{"formula": "Ti4TaRu3Cu2", "sg": "R3m", "case": "(11-20) surface, 6.5 Å film", "xc": "HSE06", "work function φ [eV]": 4.41}